Calculated properties

LDA predicts that the neutral gallium self-interstitial (Ga_i) in Ga3AsN2 (Cmc21, no. 36) (36-atom host supercell, chemical potentials taken from the elemental phases) (remark: doubtful: it includes the strain energy of another functional's geometry) has a formation enthalpy of 5.10 eV.
PBEsol predicts that H substituting for O (3-fold site) in monoclinic ZrO2 (P21/c) (1 in 16) has an a of 5.135 angstrom, a length of lattice vector b of 5.203 angstrom, a c-axis length of 5.309 angstrom, an avg. dopant–NN distance (3 neighbors) of 2.131 angstrom and a change in average atomic volume of -0.123 %.
LDA predicts that a (001)-oriented surface of FeTi2S4 (C2/m, no. 12) (15.0 Å slab) (remark: doubtful) has a surface formation energy of 1.89 J/m².
PBE gives TiMoSi4 (F222, no. 22) an average volume per atom of 13.9 Å³ per atom.